Computed values

## wet-etch intermediate for breaking the Ti-N bond of Ti(OH)3-NHTi(OH)3 (cluster model for the oxidised surface of Ti nitride) with aqueous HF, 3 further explicit waters, etchant at 1 mol/L, a path on which the metal first binds the new group; at this point: with the bond whole and a new group other than water on the metal
ωB97M-V/SMD//B3LYP-D4 results
Wiberg bond index of the Ti–N bond to the leaving group: 0.45